HSE06 hybrid DFT gives La-site Ge in A-type lanthana (ground-state configuration in each charge state) (remark: not checked against measurements) a transition level above the valence band top at a hydrostatic volume change of -1.5% (-1/-3) of 4.603 eV, a transition level above the valence band top at a hydrostatic volume change of +1.5% (-1/-3) of 4.486 eV, a transition level above the valence band top at -2% biaxial strain in the (001) plane (-1/-3) of 4.819 eV, a transition level above the valence band top at +2% biaxial strain in the (001) plane (-1/-3) of 4.159 eV, a transition level above the valence band top at -1% strain under uniaxial stress along [100] in the most favourable orientation (-1/-3) of 4.526 eV and a transition level above the valence band top at +1% strain under uniaxial stress along [100] in the most favourable orientation (-1/-3) of 4.501 eV.
HSE06 hybrid DFT gives interstitial N in BN (boron nitride) in F-43m (ground-state configuration in each charge state) (remark: not checked against measurements) a transition level above the valence band top at a hydrostatic volume change of -1.5% (0/-1) of 3.402 eV, a transition level above the valence band top at a hydrostatic volume change of +1.5% (0/-1) of 3.333 eV, a transition level above the valence band top at -2% biaxial strain in the (001) plane in the most favourable orientation (0/-1) of 3.248 eV, a transition level above the valence band top at +2% biaxial strain in the (001) plane in the most favourable orientation (0/-1) of 3.235 eV, a transition level above the valence band top at -1% strain under uniaxial stress along [110] in the most favourable orientation (0/-1) of 3.313 eV and a transition level above the valence band top at +1% strain under uniaxial stress along [110] in the most favourable orientation (0/-1) of 3.333 eV.
HSE06 hybrid DFT gives interstitial H in HfZrO4 in Pc (an ordered alloy, in its lowest form at each charge) (remark: not checked against measurements) a transition level above the valence band top at a hydrostatic volume change of -1.5% (+1/-1) of 4.032 eV, a transition level above the valence band top at a hydrostatic volume change of +1.5% (+1/-1) of 4.014 eV, a transition level above the valence band top at -2% biaxial strain in the (001) plane (+1/-1) of 3.986 eV, a transition level above the valence band top at +2% biaxial strain in the (001) plane (+1/-1) of 4.032 eV, a transition level above the valence band top at -1% strain under uniaxial stress along [100] (+1/-1) of 3.979 eV and a transition level above the valence band top at +1% strain under uniaxial stress along [100] (+1/-1) of 4.057 eV.
HSE06 hybrid DFT predicts that a complex of Hf-site Sn and a vacant O site in m-hafnia (ground-state configuration in each charge state) (remark: the supercell may bias an open shell's anisotropy; not checked against measurements) has a transition level above the valence band top at a hydrostatic volume change of -1.5% (0/-1) of 4.798 eV, a transition level above the valence band top at a hydrostatic volume change of +1.5% (0/-1) of 4.578 eV, a transition level above the valence band top at +2% biaxial strain in the (001) plane (0/-1) of 4.531 eV, a transition level above the valence band top at -1% strain under uniaxial stress along [100] (0/-1) of 4.756 eV and a transition level above the valence band top at +1% strain under uniaxial stress along [100] (0/-1) of 4.573 eV.
HSE06 hybrid DFT predicts that Si-site Pd in α-quartz silicon dioxide (ground-state configuration in each charge state) (remark: the spin is unsure; the supercell may bias an open shell's anisotropy; not checked against measurements) has a transition level above the valence band top at a hydrostatic volume change of -1.5% (+1/0) of 0.861 eV, a transition level above the valence band top at a hydrostatic volume change of +1.5% (+1/0) of 0.808 eV, a transition level above the valence band top at -2% biaxial strain in the (001) plane (+1/0) of 0.909 eV, a transition level above the valence band top at +2% biaxial strain in the (001) plane (+1/0) of 0.746 eV, a transition level above the valence band top at -1% strain under uniaxial stress along [100] in the most favourable orientation (+1/0) of 0.848 eV and a transition level above the valence band top at +1% strain under uniaxial stress along [100] in the most favourable orientation (+1/0) of 0.796 eV.
HSE06 hybrid DFT predicts that interstitial N in diamond (carbon) (ground-state configuration in each charge state) has a transition level above the valence band top at a hydrostatic volume change of -1.5% (0/-1) of 4.024 eV, a transition level above the valence band top at a hydrostatic volume change of +1.5% (0/-1) of 4.009 eV, a transition level above the valence band top at -2% biaxial strain in the (001) plane in the most favourable orientation (0/-1) of 3.777 eV, a transition level above the valence band top at +2% biaxial strain in the (001) plane in the most favourable orientation (0/-1) of 3.702 eV, a transition level above the valence band top at -1% strain under uniaxial stress along [110] in the most favourable orientation (0/-1) of 3.927 eV and a transition level above the valence band top at +1% strain under uniaxial stress along [110] in the most favourable orientation (0/-1) of 3.936 eV.
HSE06 hybrid DFT predicts that a complex of C-site B and C-site O in 4H-silicon carbide in P63mc (ground-state configuration in each charge state) (remark: its two charges lie on unlike sites or axes; not checked against measurements) has a transition level above the valence band top at a hydrostatic volume change of -1.5% (0/-1) of 2.608 eV, a transition level above the valence band top at a hydrostatic volume change of +1.5% (0/-1) of 2.551 eV, a transition level above the valence band top at +2% biaxial strain in the (001) plane (0/-1) of 2.612 eV, a transition level above the valence band top at -1% strain under uniaxial stress along [100] in the most favourable orientation (0/-1) of 2.405 eV and a transition level above the valence band top at +1% strain under uniaxial stress along [100] in the most favourable orientation (0/-1) of 2.537 eV.
HSE06 hybrid DFT predicts that In-site As in zinc-blende indium(III) phosphide (ground-state configuration in each charge state) has a transition level above the valence band top at a hydrostatic volume change of -1.5% (+1/0) of 0.927 eV, a transition level above the valence band top at a hydrostatic volume change of +1.5% (+1/0) of 0.882 eV, a transition level above the valence band top at -2% biaxial strain in the (001) plane (+1/0) of 0.850 eV, a transition level above the valence band top at +2% biaxial strain in the (001) plane (+1/0) of 0.744 eV, a transition level above the valence band top at -1% strain under uniaxial stress along [110] (+1/0) of 0.855 eV and a transition level above the valence band top at +1% strain under uniaxial stress along [110] (+1/0) of 0.859 eV.
HSE06 hybrid DFT gives a vacancy of Al next to a vacancy of O in rhombohedral LaAlO3 in R-3c (in its lowest form at each charge) (remark: rough, as the host's stress is far from linear; the supercell may bias an open shell's anisotropy; not checked against measurements) a transition level above the valence band top at a hydrostatic volume change of -1.5% (-2/-3) of 4.742 eV, a transition level above the valence band top at a hydrostatic volume change of +1.5% (-2/-3) of 4.667 eV, a transition level above the valence band top at +2% biaxial strain in the (001) plane (-2/-3) of 4.575 eV, a transition level above the valence band top at -1% strain under uniaxial stress along [100] in the most favourable orientation (-2/-3) of 4.623 eV and a transition level above the valence band top at +1% strain under uniaxial stress along [100] in the most favourable orientation (-2/-3) of 4.664 eV.
HSE06 hybrid DFT predicts that a complex of N-site C and Si-site P in beta-silicon nitride (ground-state configuration in each charge state) (remark: the supercell may bias an open shell's anisotropy; its two charges lie on unlike sites or axes; not checked against measurements) has a transition level above the valence band top at a hydrostatic volume change of -1.5% (+1/0) of 0.994 eV, a transition level above the valence band top at a hydrostatic volume change of +1.5% (+1/0) of 1.036 eV, a transition level above the valence band top at -2% biaxial strain in the (001) plane (+1/0) of 0.751 eV, a transition level above the valence band top at +2% biaxial strain in the (001) plane (+1/0) of 1.285 eV, a transition level above the valence band top at -1% strain under uniaxial stress along [100] in the most favourable orientation (+1/0) of 0.940 eV and a transition level above the valence band top at +1% strain under uniaxial stress along [100] in the most favourable orientation (+1/0) of 1.042 eV.
HSE06 hybrid DFT gives a vacant N site in wurtzite aluminum nitride (ground-state configuration in each charge state) (remark: not checked against measurements) a transition level above the valence band top at a hydrostatic volume change of -1.5% (+1/0) of 4.248 eV, a transition level above the valence band top at a hydrostatic volume change of +1.5% (+1/0) of 4.241 eV, a transition level above the valence band top at -2% biaxial strain in the (001) plane (+1/0) of 4.317 eV, a transition level above the valence band top at +2% biaxial strain in the (001) plane (+1/0) of 4.064 eV, a transition level above the valence band top at -1% strain under uniaxial stress along [100] in the most favourable orientation (+1/0) of 4.235 eV and a transition level above the valence band top at +1% strain under uniaxial stress along [100] in the most favourable orientation (+1/0) of 4.192 eV.
HSE06 hybrid DFT gives an arsenic–boron divacancy in cubic boron arsenide in F-43m (ground-state configuration in each charge state) (remark: not checked against measurements) a transition level above the valence band top at a hydrostatic volume change of -1.5% (+1/0) of 0.008 eV, a transition level above the valence band top at a hydrostatic volume change of +1.5% (+1/0) of 0.196 eV, a transition level above the valence band top at +2% biaxial strain in the (001) plane in the most favourable orientation (+1/0) of 0.082 eV and a transition level above the valence band top at +1% strain under uniaxial stress along [110] in the most favourable orientation (+1/0) of 0.085 eV.